Relaxed structures from a DFT study of these cases:
- a 2-atom Re cluster on 4H-SiC(0001), with one H on each top Si atom
- a single Re adatom on 4H-SiC(0001), with one H on each top Si atom
- a 3-atom Re cluster on 4H-SiC(0001), with one H on each top Si atom

They can include metastable forms and reference structures, such as a clean host or a free molecule. Learned potentials proposed many of the starting structures, and made any amorphous part.

A slab (C48H24ReSi48, net moment 1 μB), relaxed in r2SCAN+rVV10 with the first 36 atoms held:
121
Lattice="10.6518 0 0 -5.3259 9.2248 0 0 0 29.3" pbc="T T F"
H 0 0 2
H 5.326 0 2
H 2.663 1.537 2
H 7.989 1.537 2
H 0 3.075 2
H 5.326 3.075 2
H -2.663 4.612 2
H 2.663 4.612 2
H 0 6.15 2
H 5.326 6.15 2
H -2.663 7.687 2
H 2.663 7.687 2
C 0 0 3.098
C 5.326 0 3.098
C 2.663 1.537 3.098
C 7.989 1.537 3.098
C 0 3.075 3.098
C 5.326 3.075 3.098
C -2.663 4.612 3.098
C 2.663 4.612 3.098
C 0 6.15 3.098
C 5.326 6.15 3.098
C -2.663 7.687 3.098
C 2.663 7.687 3.098
Si 3.551 0 3.729
Si 8.876 0 3.729
Si 0.888 1.537 3.729
Si 6.214 1.537 3.729
Si -1.775 3.075 3.729
Si 3.551 3.075 3.729
Si 0.888 4.612 3.729
Si 6.214 4.612 3.729
Si -1.775 6.15 3.729
Si 3.551 6.15 3.729
Si -4.438 7.687 3.729
Si 0.888 7.687 3.729
C 3.552 0.001 5.619
C 0.889 1.539 5.619
C 6.216 1.534 5.615
C -1.775 3.074 5.619
C 3.551 3.075 5.615
C 0.885 4.612 5.614
C 6.214 4.612 5.615
C -1.776 6.149 5.619
C 3.55 6.15 5.615
C -4.436 7.691 5.613
C 0.887 7.686 5.619
C 3.55 9.224 5.619
Si 0 0.001 6.245
Si 5.327 0 6.249
Si 2.664 1.539 6.25
Si 7.989 1.536 6.249
Si 0 3.075 6.249
Si 5.328 3.07 6.239
Si 2.658 4.612 6.239
Si 7.988 4.61 6.248
Si 0 6.149 6.249
Si 5.329 6.154 6.236
Si -2.661 7.688 6.245
Si 2.662 7.685 6.248
C 0 0.002 8.128
C 5.328 0.001 8.134
C 2.665 1.54 8.137
C 7.989 1.536 8.135
C 0.001 3.076 8.134
C 5.328 3.069 8.117
C 2.657 4.611 8.116
C 7.987 4.609 8.136
C 0 6.149 8.134
C 5.329 6.154 8.114
C -2.66 7.688 8.128
C 2.662 7.684 8.136
Si 4.437 4.61 8.72
Si 1.776 0 8.763
Si -0.887 1.539 8.769
Si 4.441 1.54 8.774
Si 1.777 3.078 8.774
Si 7.096 3.071 8.774
Si -0.889 4.612 8.771
Si 1.775 6.142 8.772
Si -3.548 6.151 8.756
Si -0.886 7.688 8.769
Si 4.439 7.69 8.757
Si 1.776 9.223 8.771
C 1.777 0.001 10.645
C 4.455 4.641 10.551
C -0.885 1.54 10.662
C 4.443 1.541 10.677
C 1.778 3.08 10.678
C 7.096 3.068 10.677
C -0.893 4.613 10.663
C 1.773 6.141 10.675
C -3.54 6.156 10.659
C -0.885 7.69 10.662
C 4.441 7.697 10.659
C 1.781 9.219 10.663
Si 5.331 6.154 11.18
Si 0.01 0.008 11.274
Si 5.333 0 11.284
Si 2.663 1.534 11.296
Si 7.992 1.532 11.284
Si -0.001 3.08 11.285
Si 5.306 3.101 11.289
Si 2.698 4.606 11.281
Si 7.983 4.608 11.288
Si -0.005 6.148 11.283
Si -2.659 7.7 11.275
Si 2.665 7.678 11.286
H 0.016 -0.001 12.764
H 2.618 1.437 12.775
H 7.997 1.523 12.774
H -0.014 3.08 12.774
H -2.666 4.628 12.778
H -0.014 6.148 12.774
H -2.67 7.701 12.765
H 2.679 7.689 12.776
H 0.014 9.215 12.774
Re 4.386 4.542 12.94
H 5.301 6.167 12.854
H 3.195 3.481 13.397
H 4.441 4.518 14.611

A slab (C48H24ReSi48, net moment 1 μB), relaxed in PBEsol with the first 36 atoms held:
121
Lattice="10.6518 0 0 -5.3259 9.2248 0 0 0 29.3" pbc="T T F"
H 0 0 2
H 5.326 0 2
H 2.663 1.537 2
H 7.989 1.537 2
H 0 3.075 2
H 5.326 3.075 2
H -2.663 4.612 2
H 2.663 4.612 2
H 0 6.15 2
H 5.326 6.15 2
H -2.663 7.687 2
H 2.663 7.687 2
C 0 0 3.098
C 5.326 0 3.098
C 2.663 1.537 3.098
C 7.989 1.537 3.098
C 0 3.075 3.098
C 5.326 3.075 3.098
C -2.663 4.612 3.098
C 2.663 4.612 3.098
C 0 6.15 3.098
C 5.326 6.15 3.098
C -2.663 7.687 3.098
C 2.663 7.687 3.098
Si 3.551 0 3.729
Si 8.876 0 3.729
Si 0.888 1.537 3.729
Si 6.214 1.537 3.729
Si -1.775 3.075 3.729
Si 3.551 3.075 3.729
Si 0.888 4.612 3.729
Si 6.214 4.612 3.729
Si -1.775 6.15 3.729
Si 3.551 6.15 3.729
Si -4.438 7.687 3.729
Si 0.888 7.687 3.729
C 3.551 0.001 5.62
C 8.877 -0.001 5.62
C 0.888 1.539 5.62
C 6.217 1.533 5.614
C -1.775 3.074 5.62
C 3.551 3.075 5.615
C 0.884 4.612 5.615
C 6.215 4.612 5.615
C -1.776 6.149 5.62
C 3.55 6.15 5.615
C -4.436 7.691 5.614
C 0.888 7.686 5.62
Si 0.001 0.001 6.249
Si 5.33 3.069 6.236
Si 2.658 4.612 6.238
Si 5.329 6.155 6.237
Si -2.662 7.688 6.249
Si 5.327 -0.001 6.25
Si 2.664 1.54 6.252
Si 7.989 1.536 6.25
Si 0 3.076 6.252
Si 7.988 4.612 6.251
Si -0.001 6.149 6.25
Si 2.663 7.686 6.25
C 0.001 0.002 8.135
C 5.327 -0.001 8.137
C 2.664 1.542 8.142
C 7.99 1.535 8.138
C 0.001 3.077 8.139
C 5.331 3.066 8.112
C 2.657 4.612 8.116
C 7.985 4.611 8.141
C -0.001 6.149 8.137
C 5.329 6.155 8.116
C -2.662 7.689 8.136
C 2.663 7.684 8.14
Si 4.439 4.607 8.712
Si 1.777 0.003 8.773
Si -0.886 1.539 8.773
Si 4.441 1.54 8.772
Si 1.777 3.083 8.779
Si 7.097 3.071 8.773
Si -0.89 4.612 8.775
Si 1.775 6.144 8.774
Si -3.553 6.152 8.767
Si -0.887 7.687 8.773
Si 4.44 7.688 8.766
Si 1.776 9.223 8.776
C 4.46 4.618 10.537
C 1.779 0.01 10.661
C -0.883 1.54 10.667
C 4.442 1.536 10.676
C 1.779 3.092 10.683
C 7.102 3.066 10.678
C -0.898 4.614 10.668
C 1.771 6.145 10.676
C -3.555 6.159 10.675
C -0.888 7.689 10.667
C 4.438 7.697 10.673
C 1.78 9.219 10.668
Si 5.303 6.14 11.198
Si 0.01 0.009 11.287
Si 7.994 1.529 11.289
Si 2.666 1.55 11.304
Si -0.001 3.083 11.29
Si 5.314 3.092 11.262
Si 2.708 4.624 11.276
Si 7.978 4.612 11.295
Si -0.007 6.148 11.287
Si -2.663 7.701 11.287
Si 2.662 7.678 11.3
Si 0.007 9.221 11.289
H 0.013 0.009 12.79
H 2.647 1.5 12.802
H 8 1.521 12.792
H -0.015 3.081 12.793
H 7.982 4.62 12.798
H -0.016 6.149 12.791
H -2.663 7.704 12.79
H 2.665 7.692 12.801
H 0.011 9.213 12.792
Re 4.403 4.567 12.917
H 5.383 6.049 12.986
H 3.013 3.808 13.482
H 4.473 4.59 14.591

A slab (C48H24ReSi48, net moment 1 μB), relaxed in rev-vdW-DF2 with the first 36 atoms held:
121
Lattice="10.6518 0 0 -5.3259 9.2248 0 0 0 29.3" pbc="T T F"
H 0 0 2
H 5.326 0 2
H 2.663 1.537 2
H 7.989 1.537 2
H 0 3.075 2
H 5.326 3.075 2
H -2.663 4.612 2
H 2.663 4.612 2
H 0 6.15 2
H 5.326 6.15 2
H -2.663 7.687 2
H 2.663 7.687 2
C 0 0 3.098
C 5.326 0 3.098
C 2.663 1.537 3.098
C 7.989 1.537 3.098
C 0 3.075 3.098
C 5.326 3.075 3.098
C -2.663 4.612 3.098
C 2.663 4.612 3.098
C 0 6.15 3.098
C 5.326 6.15 3.098
C -2.663 7.687 3.098
C 2.663 7.687 3.098
Si 3.551 0 3.729
Si 8.876 0 3.729
Si 0.888 1.537 3.729
Si 6.214 1.537 3.729
Si -1.775 3.075 3.729
Si 3.551 3.075 3.729
Si 0.888 4.612 3.729
Si 6.214 4.612 3.729
Si -1.775 6.15 3.729
Si 3.551 6.15 3.729
Si -4.438 7.687 3.729
Si 0.888 7.687 3.729
C 3.552 0.002 5.626
C 8.876 -0.001 5.626
C 0.889 1.539 5.626
C 6.216 1.534 5.622
C -1.775 3.074 5.627
C 3.551 3.075 5.622
C 0.884 4.612 5.622
C 6.214 4.612 5.623
C -1.776 6.149 5.626
C 3.55 6.15 5.623
C -4.436 7.691 5.621
C 0.887 7.686 5.626
Si 5.329 6.154 6.25
Si 0.001 0.002 6.259
Si 5.327 0 6.263
Si 2.664 1.54 6.264
Si 7.989 1.536 6.263
Si 0 3.075 6.263
Si 5.329 3.07 6.252
Si 2.658 4.612 6.252
Si 7.988 4.611 6.262
Si 0 6.149 6.263
Si -2.661 7.688 6.259
Si 2.662 7.686 6.262
C 0.001 0.003 8.149
C 5.329 3.068 8.136
C 2.657 4.611 8.137
C 5.329 6.155 8.135
C 5.327 0.001 8.155
C 2.665 1.541 8.158
C 7.989 1.536 8.156
C 0.001 3.077 8.156
C 7.987 4.609 8.157
C 0 6.149 8.155
C -2.66 7.689 8.15
C 2.662 7.684 8.156
Si 4.438 4.608 8.742
Si 1.776 0.002 8.79
Si -0.887 1.54 8.796
Si 4.441 1.54 8.798
Si 1.777 3.079 8.801
Si 7.096 3.071 8.799
Si -0.889 4.612 8.798
Si 1.776 6.143 8.798
Si -3.549 6.152 8.784
Si -0.885 7.688 8.795
Si 4.438 7.691 8.783
Si 1.776 9.223 8.797
C 4.457 4.636 10.581
C 1.778 0.004 10.681
C -0.884 1.542 10.696
C 4.442 1.54 10.707
C 1.779 3.084 10.711
C 7.097 3.068 10.71
C -0.894 4.614 10.697
C 1.774 6.142 10.708
C -3.542 6.157 10.695
C -0.884 7.69 10.697
C 4.439 7.7 10.693
C 1.781 9.22 10.697
Si 5.323 6.153 11.22
Si 0.01 0.009 11.316
Si 5.333 0.001 11.325
Si 2.664 1.539 11.337
Si 7.993 1.532 11.325
Si 0 3.082 11.326
Si 5.308 3.097 11.324
Si 2.703 4.611 11.322
Si 7.982 4.609 11.329
Si -0.004 6.148 11.325
Si -2.659 7.701 11.318
Si 2.664 7.679 11.329
H 2.627 1.449 12.826
H 7.996 1.523 12.825
H -0.013 3.082 12.826
H -2.667 4.625 12.829
H -0.011 6.147 12.825
H -2.669 7.702 12.817
H 2.676 7.692 12.828
H -5.31 9.223 12.816
H 0.013 9.219 12.825
H 5.305 6.155 12.915
Re 4.392 4.537 12.995
H 3.135 3.547 13.494
H 4.47 4.508 14.675

A slab (C48H24Re2Si48), relaxed in r2SCAN+rVV10 with the first 36 atoms held:
122
Lattice="10.6518 0 0 -5.3259 9.2248 0 0 0 29.3" pbc="T T F"
H 0 0 2
H 5.326 0 2
H 2.663 1.537 2
H 7.989 1.537 2
H 0 3.075 2
H 5.326 3.075 2
H -2.663 4.612 2
H 2.663 4.612 2
H 0 6.15 2
H 5.326 6.15 2
H -2.663 7.687 2
H 2.663 7.687 2
C 0 0 3.098
C 5.326 0 3.098
C 2.663 1.537 3.098
C 7.989 1.537 3.098
C 0 3.075 3.098
C 5.326 3.075 3.098
C -2.663 4.612 3.098
C 2.663 4.612 3.098
C 0 6.15 3.098
C 5.326 6.15 3.098
C -2.663 7.687 3.098
C 2.663 7.687 3.098
Si 3.551 0 3.729
Si 8.876 0 3.729
Si 0.888 1.537 3.729
Si 6.214 1.537 3.729
Si -1.775 3.075 3.729
Si 3.551 3.075 3.729
Si 0.888 4.612 3.729
Si 6.214 4.612 3.729
Si -1.775 6.15 3.729
Si 3.551 6.15 3.729
Si -4.438 7.687 3.729
Si 0.888 7.687 3.729
C 3.552 0.002 5.612
C 0.889 1.538 5.614
C 6.21 1.539 5.625
C 3.553 3.082 5.616
C 8.88 3.067 5.614
C 0.89 4.613 5.624
C 6.213 4.611 5.621
C -1.77 6.141 5.608
C 3.547 6.151 5.619
C 0.885 7.689 5.624
C 6.213 7.685 5.611
C 3.544 9.223 5.613
Si 2.668 1.545 6.233
Si 7.986 1.534 6.248
Si 0.002 3.073 6.247
Si -2.658 4.601 6.235
Si 5.32 6.15 6.244
Si -2.656 7.678 6.222
Si 5.319 9.223 6.231
Si 5.321 0.001 6.257
Si 5.322 3.076 6.259
Si 2.666 4.614 6.257
Si -0.001 6.149 6.254
Si 2.66 7.687 6.253
C 10.644 0.001 8.101
C 2.668 1.548 8.106
C 7.985 1.532 8.133
C 0.003 3.072 8.135
C 7.997 4.593 8.111
C -0.003 6.151 8.145
C 5.32 6.156 8.128
C -2.654 7.671 8.084
C 2.661 7.688 8.141
C 5.316 0.002 8.151
C 5.318 3.078 8.158
C 2.668 4.614 8.153
Si -3.543 6.136 8.707
Si -3.545 9.215 8.674
Si 4.423 1.537 8.789
Si 9.764 1.531 8.765
Si 1.777 3.07 8.768
Si 7.1 3.068 8.769
Si -0.887 4.607 8.768
Si 4.444 4.628 8.797
Si 1.772 6.152 8.782
Si -0.904 7.685 8.785
Si 4.441 7.703 8.771
Si 1.768 9.223 8.779
C -3.54 9.205 10.492
C 7.119 6.113 10.563
C 7.087 0 10.672
C 4.401 1.544 10.716
C 9.76 1.538 10.652
C 1.774 3.071 10.677
C 7.094 3.065 10.665
C -0.887 4.609 10.672
C 4.456 4.657 10.73
C 1.77 6.155 10.676
C -0.924 7.688 10.698
C 4.447 7.732 10.678
Si 2.58 1.473 11.234
Si 7.981 4.612 11.239
Si 5.396 6.238 11.243
Si 0.084 0.04 11.321
Si 7.993 1.531 11.281
Si -0.009 3.062 11.269
Si 5.324 3.084 11.306
Si 2.659 4.623 11.3
Si -0.013 6.158 11.296
Si -2.758 7.693 11.264
Si 2.667 7.697 11.291
Si -0.017 9.219 11.305
H 7.923 4.686 12.742
H 7.987 1.546 12.771
H 0.01 3.021 12.775
H 5.354 3.078 12.799
H 2.629 4.608 12.793
H 0.003 6.131 12.785
H 2.662 7.686 12.781
H 0.012 9.222 12.795
H 2.555 1.352 12.875
H 5.386 6.327 12.899
Re -3.827 7.485 13.38
Re 1.012 0.387 13.479
H -2.356 7.524 14.151
H 10.296 0.214 14.414

A slab (C48H24Re2Si48), relaxed in PBEsol with the first 36 atoms held:
122
Lattice="10.6518 0 0 -5.3259 9.2248 0 0 0 29.3" pbc="T T F"
H 0 0 2
H 5.326 0 2
H 2.663 1.537 2
H 7.989 1.537 2
H 0 3.075 2
H 5.326 3.075 2
H -2.663 4.612 2
H 2.663 4.612 2
H 0 6.15 2
H 5.326 6.15 2
H -2.663 7.687 2
H 2.663 7.687 2
C 0 0 3.098
C 5.326 0 3.098
C 2.663 1.537 3.098
C 7.989 1.537 3.098
C 0 3.075 3.098
C 5.326 3.075 3.098
C -2.663 4.612 3.098
C 2.663 4.612 3.098
C 0 6.15 3.098
C 5.326 6.15 3.098
C -2.663 7.687 3.098
C 2.663 7.687 3.098
Si 3.551 0 3.729
Si 8.876 0 3.729
Si 0.888 1.537 3.729
Si 6.214 1.537 3.729
Si -1.775 3.075 3.729
Si 3.551 3.075 3.729
Si 0.888 4.612 3.729
Si 6.214 4.612 3.729
Si -1.775 6.15 3.729
Si 3.551 6.15 3.729
Si -4.438 7.687 3.729
Si 0.888 7.687 3.729
C 3.553 0.002 5.612
C 0.89 1.539 5.614
C 6.209 1.541 5.626
C -1.771 3.067 5.614
C 3.554 3.084 5.616
C 0.892 4.614 5.626
C 6.213 4.611 5.623
C -1.769 6.139 5.608
C 3.547 6.152 5.62
C 0.884 7.69 5.626
C 6.213 7.685 5.611
C 3.543 9.223 5.612
Si 10.644 0 6.229
Si 2.67 1.547 6.233
Si -2.656 4.601 6.238
Si 5.321 6.152 6.246
Si -2.654 7.678 6.219
Si 5.321 0.003 6.261
Si 7.986 1.535 6.25
Si 0.004 3.075 6.251
Si 5.322 3.078 6.265
Si 2.667 4.615 6.261
Si 0 6.15 6.257
Si 2.66 7.688 6.255
C 10.642 0.004 8.1
C 7.985 1.534 8.136
C 2.67 1.552 8.107
C 0.005 3.075 8.14
C 7.999 4.593 8.115
C -0.002 6.152 8.15
C 5.32 6.159 8.133
C -2.651 7.671 8.082
C 2.661 7.69 8.144
C 5.315 0.006 8.156
C 5.317 3.081 8.167
C 2.671 4.616 8.16
Si -3.541 6.138 8.706
Si -3.543 9.217 8.661
Si 7.095 0.001 8.782
Si 4.42 1.54 8.803
Si 9.764 1.535 8.764
Si 1.78 3.071 8.777
Si 7.101 3.07 8.776
Si -0.886 4.609 8.778
Si 4.447 4.633 8.811
Si 1.774 6.154 8.787
Si -0.901 7.688 8.788
Si 4.441 7.707 8.774
C -3.541 9.199 10.479
C -3.528 6.113 10.565
C 7.085 0.002 10.675
C 4.39 1.547 10.731
C 9.759 1.54 10.65
C 1.778 3.071 10.687
C 7.092 3.065 10.674
C -0.886 4.608 10.687
C 4.46 4.669 10.748
C 1.771 6.156 10.681
C -0.922 7.691 10.7
C 4.443 7.743 10.682
Si -2.752 7.694 11.25
Si 0.087 0.046 11.305
Si 2.561 1.462 11.262
Si 7.993 1.531 11.286
Si -0.004 3.056 11.28
Si 5.321 3.085 11.318
Si 2.66 4.625 11.311
Si 7.98 4.613 11.251
Si -0.012 6.161 11.303
Si 5.404 6.257 11.258
Si 2.664 7.7 11.296
Si -0.018 9.223 11.311
H 7.992 1.542 12.789
H 0.022 2.982 12.801
H 5.36 3.077 12.823
H 2.622 4.615 12.816
H 7.91 4.699 12.766
H 0.006 6.142 12.806
H 2.658 7.691 12.799
H 0.017 9.216 12.814
H 2.628 1.31 12.959
H 5.354 6.38 12.952
Re 1.056 0.437 13.442
Re -3.844 7.511 13.35
H -2.354 7.537 14.092
H 10.307 0.3 14.349

A slab (C48H24Re2Si48), relaxed in rev-vdW-DF2 with the first 36 atoms held:
122
Lattice="10.6518 0 0 -5.3259 9.2248 0 0 0 29.3" pbc="T T F"
H 0 0 2
H 5.326 0 2
H 2.663 1.537 2
H 7.989 1.537 2
H 0 3.075 2
H 5.326 3.075 2
H -2.663 4.612 2
H 2.663 4.612 2
H 0 6.15 2
H 5.326 6.15 2
H -2.663 7.687 2
H 2.663 7.687 2
C 0 0 3.098
C 5.326 0 3.098
C 2.663 1.537 3.098
C 7.989 1.537 3.098
C 0 3.075 3.098
C 5.326 3.075 3.098
C -2.663 4.612 3.098
C 2.663 4.612 3.098
C 0 6.15 3.098
C 5.326 6.15 3.098
C -2.663 7.687 3.098
C 2.663 7.687 3.098
Si 3.551 0 3.729
Si 8.876 0 3.729
Si 0.888 1.537 3.729
Si 6.214 1.537 3.729
Si -1.775 3.075 3.729
Si 3.551 3.075 3.729
Si 0.888 4.612 3.729
Si 6.214 4.612 3.729
Si -1.775 6.15 3.729
Si 3.551 6.15 3.729
Si -4.438 7.687 3.729
Si 0.888 7.687 3.729
C 3.553 0.002 5.62
C 0.889 1.538 5.622
C 6.21 1.54 5.632
C -1.771 3.067 5.621
C 3.554 3.083 5.623
C 0.891 4.614 5.631
C 6.213 4.612 5.629
C -1.77 6.141 5.615
C 3.547 6.152 5.626
C 0.885 7.69 5.632
C 6.213 7.685 5.619
C 3.544 9.223 5.62
Si 10.645 0 6.245
Si 2.669 1.546 6.248
Si -2.657 4.602 6.249
Si -2.655 7.68 6.236
Si 5.322 0.003 6.272
Si 7.987 1.535 6.263
Si 0.003 3.074 6.262
Si 5.323 3.078 6.274
Si 2.666 4.615 6.272
Si 0 6.151 6.268
Si 5.321 6.152 6.258
Si 2.661 7.688 6.267
C 10.644 0.004 8.122
C 2.669 1.549 8.129
C 7.998 4.595 8.131
C 5.321 6.158 8.149
C -2.653 7.673 8.105
C 5.317 0.005 8.173
C 7.986 1.534 8.154
C 0.005 3.075 8.156
C 5.319 3.081 8.18
C 2.67 4.617 8.174
C -0.001 6.153 8.166
C 2.661 7.69 8.162
Si -3.541 6.138 8.733
Si -3.544 9.217 8.7
Si 7.096 0.001 8.806
Si -0.886 1.535 8.79
Si 4.424 1.541 8.819
Si 1.779 3.073 8.796
Si 7.101 3.07 8.796
Si -0.886 4.611 8.795
Si 4.446 4.631 8.826
Si 1.774 6.154 8.809
Si -0.901 7.688 8.812
Si 4.442 7.706 8.797
C -3.541 9.205 10.528
C -3.532 6.115 10.596
C 7.088 0.001 10.707
C -0.891 1.542 10.684
C 1.777 3.073 10.713
C 7.094 3.066 10.7
C -0.886 4.612 10.706
C 1.771 6.155 10.71
C -0.921 7.691 10.731
C 4.445 7.736 10.711
C 4.401 1.547 10.753
C 4.457 4.661 10.766
Si 2.579 1.474 11.284
Si 7.993 1.532 11.324
Si -0.007 3.064 11.31
Si 5.323 3.086 11.35
Si 2.661 4.624 11.344
Si 7.982 4.613 11.282
Si -0.012 6.16 11.337
Si 5.397 6.242 11.29
Si -2.753 7.692 11.3
Si 2.667 7.698 11.334
Si -0.016 9.222 11.348
Si 0.08 0.042 11.353
H 7.994 1.546 12.823
H 0.008 3.027 12.826
H 2.632 4.61 12.847
H 7.926 4.683 12.793
H 0.004 6.132 12.836
H 2.66 7.688 12.834
H 0.014 9.223 12.847
H 2.572 1.359 12.938
H 5.355 3.082 12.852
H 5.388 6.305 12.961
Re -3.823 7.488 13.429
Re 1.003 0.404 13.525
H -2.326 7.525 14.181
H 10.249 0.217 14.426

A slab (C48H24Re3Si48, net moment 1 μB), relaxed in r2SCAN+rVV10 with the first 36 atoms held:
123
Lattice="10.6518 0 0 -5.3259 9.2248 0 0 0 29.3" pbc="T T F"
H 0 0 2
H 5.326 0 2
H 2.663 1.537 2
H 7.989 1.537 2
H 0 3.075 2
H 5.326 3.075 2
H -2.663 4.612 2
H 2.663 4.612 2
H 0 6.15 2
H 5.326 6.15 2
H -2.663 7.687 2
H 2.663 7.687 2
C 0 0 3.098
C 5.326 0 3.098
C 2.663 1.537 3.098
C 7.989 1.537 3.098
C 0 3.075 3.098
C 5.326 3.075 3.098
C -2.663 4.612 3.098
C 2.663 4.612 3.098
C 0 6.15 3.098
C 5.326 6.15 3.098
C -2.663 7.687 3.098
C 2.663 7.687 3.098
Si 3.551 0 3.729
Si 8.876 0 3.729
Si 0.888 1.537 3.729
Si 6.214 1.537 3.729
Si -1.775 3.075 3.729
Si 3.551 3.075 3.729
Si 0.888 4.612 3.729
Si 6.214 4.612 3.729
Si -1.775 6.15 3.729
Si 3.551 6.15 3.729
Si -4.438 7.687 3.729
Si 0.888 7.687 3.729
C 3.552 0 5.619
C 8.878 0 5.621
C 0.889 1.533 5.614
C 6.214 1.537 5.619
C -1.775 3.074 5.613
C 3.551 3.072 5.618
C 0.887 4.612 5.616
C 6.21 4.613 5.611
C 3.547 6.149 5.615
C -1.775 6.151 5.616
C -4.434 7.687 5.622
C 0.888 7.69 5.616
Si 2.661 1.534 6.248
Si 7.99 1.538 6.247
Si 0.001 3.068 6.236
Si 5.328 3.075 6.244
Si 2.662 4.608 6.243
Si 7.984 4.61 6.233
Si 0 6.153 6.24
Si 5.321 6.15 6.24
Si 2.661 7.686 6.247
Si -0.002 9.224 6.249
Si -2.656 7.688 6.255
Si -5.324 9.222 6.251
C 5.322 0.001 8.137
C 2.657 1.532 8.136
C 7.989 1.542 8.133
C 0.001 3.064 8.115
C 5.329 3.078 8.127
C 2.662 4.604 8.125
C 7.98 4.611 8.106
C 0.002 6.152 8.123
C 5.316 6.152 8.117
C -2.648 7.686 8.148
C 2.657 7.686 8.134
C -5.323 9.221 8.139
Si -0.896 4.606 8.709
Si 7.093 6.147 8.745
Si 7.097 0.005 8.759
Si 4.433 1.548 8.754
Si 9.763 1.533 8.766
Si 1.77 3.07 8.764
Si 7.103 3.081 8.773
Si 4.438 4.613 8.758
Si 1.775 6.138 8.758
Si -0.871 7.681 8.797
Si 4.433 7.686 8.767
Si -3.546 9.213 8.789
C 7.091 0.018 10.648
C 4.414 1.587 10.642
C -0.891 4.581 10.566
C 4.436 4.618 10.649
C 1.789 6.125 10.649
C 7.074 6.142 10.607
C 9.76 1.531 10.669
C 1.763 3.071 10.668
C 7.101 3.086 10.681
C -0.877 7.671 10.7
C 4.423 7.691 10.664
C -3.551 9.212 10.689
Si 5.308 0.098 11.247
Si -0.021 3.08 11.231
Si 2.651 1.535 11.295
Si 7.985 1.543 11.294
Si 5.324 3.1 11.285
Si -2.666 4.648 11.275
Si 2.674 4.603 11.277
Si 0.03 6.045 11.281
Si 5.323 6.152 11.259
Si 2.639 7.689 11.27
Si 5.322 9.218 11.289
Si -2.695 7.644 11.358
H 7.979 1.49 12.777
H 2.668 1.561 12.783
H 5.3 3.088 12.772
H -0.096 3.226 12.758
H 2.681 4.607 12.766
H 5.353 6.148 12.755
H 2.618 7.698 12.762
H 5.309 9.219 12.781
Re -0.332 7.729 12.988
Re -1.433 5.029 13.287
H 8.299 3.715 13.778
Re -2.337 7.063 13.779
H 0.348 8.885 13.985
H 0.635 7.076 14.179
H -2.616 7.326 15.44

A slab (C48H24Re3Si48, net moment 1 μB), relaxed in r2SCAN+rVV10 with the first 36 atoms held:
123
Lattice="10.6518 0 0 -5.3259 9.2248 0 0 0 29.3" pbc="T T F"
H 0 0 2
H 5.326 0 2
H 2.663 1.537 2
H 7.989 1.537 2
H 0 3.075 2
H 5.326 3.075 2
H -2.663 4.612 2
H 2.663 4.612 2
H 0 6.15 2
H 5.326 6.15 2
H -2.663 7.687 2
H 2.663 7.687 2
C 0 0 3.098
C 5.326 0 3.098
C 2.663 1.537 3.098
C 7.989 1.537 3.098
C 0 3.075 3.098
C 5.326 3.075 3.098
C -2.663 4.612 3.098
C 2.663 4.612 3.098
C 0 6.15 3.098
C 5.326 6.15 3.098
C -2.663 7.687 3.098
C 2.663 7.687 3.098
Si 3.551 0 3.729
Si 8.876 0 3.729
Si 0.888 1.537 3.729
Si 6.214 1.537 3.729
Si -1.775 3.075 3.729
Si 3.551 3.075 3.729
Si 0.888 4.612 3.729
Si 6.214 4.612 3.729
Si -1.775 6.15 3.729
Si 3.551 6.15 3.729
Si -4.438 7.687 3.729
Si 0.888 7.687 3.729
C 3.554 0 5.623
C 8.879 0.004 5.621
C 0.889 1.539 5.621
C 6.218 1.531 5.616
C 3.554 3.07 5.613
C 8.876 3.072 5.626
C 0.881 4.611 5.61
C 6.214 4.611 5.614
C -1.785 6.148 5.617
C 3.551 6.151 5.611
C -4.436 7.694 5.612
C 0.887 7.685 5.617
Si 5.332 3.066 6.237
Si 2.658 4.607 6.223
Si -0.012 6.147 6.233
Si 5.331 6.156 6.23
Si -2.665 7.689 6.25
Si 2.665 7.69 6.239
Si 0.002 0.002 6.25
Si 2.664 1.538 6.251
Si 7.987 1.536 6.262
Si 0 3.074 6.253
Si 7.984 4.607 6.255
Si 0.004 9.221 6.252
C 0.002 0.003 8.138
C 2.666 1.54 8.142
C 0.002 3.074 8.144
C 5.332 3.064 8.11
C 2.657 4.607 8.09
C 7.982 4.603 8.147
C -0.02 6.145 8.108
C 5.336 6.16 8.098
C -2.666 7.69 8.138
C 2.668 7.687 8.119
C 0.008 9.218 8.144
C 7.984 1.535 8.161
Si 4.444 4.616 8.688
Si 1.763 6.143 8.694
Si 1.776 0.004 8.777
Si -0.888 1.537 8.782
Si 4.446 1.538 8.768
Si 1.783 3.084 8.776
Si 7.083 3.071 8.803
Si -0.894 4.608 8.77
Si 7.096 6.147 8.771
Si -0.891 7.683 8.765
Si 4.446 7.679 8.758
Si 1.783 9.209 8.791
C 4.453 4.633 10.512
C 1.739 6.139 10.548
C 1.777 0.007 10.684
C -0.885 1.542 10.677
C 4.453 1.53 10.658
C 1.8 3.099 10.692
C 7.067 3.07 10.73
C -0.892 4.606 10.675
C -3.55 6.148 10.659
C -0.89 7.681 10.669
C 4.454 7.676 10.655
C 1.798 9.185 10.715
Si 2.744 4.672 11.245
Si 0.014 6.141 11.224
Si 2.688 7.587 11.233
Si 7.99 1.53 11.317
Si 2.688 1.551 11.271
Si 0.015 3.079 11.293
Si 5.246 3.13 11.328
Si 7.978 4.618 11.298
Si 5.313 6.108 11.313
Si -2.67 7.678 11.279
Si 0.004 9.217 11.289
Si 5.32 9.22 11.282
H 0.189 6.146 12.745
H 8.029 1.514 12.806
H 2.758 1.569 12.791
H -0.003 3.075 12.784
H -2.646 4.663 12.792
H -2.674 7.668 12.774
H -0.027 9.192 12.78
H 5.311 9.202 12.776
H 2.619 7.68 12.929
Re 2.698 5.914 13.31
Re 4.243 3.483 13.522
H 5.534 2.412 13.626
Re 4.892 5.608 13.752
H 2.424 4.254 13.947
H 5.226 6.077 15.357
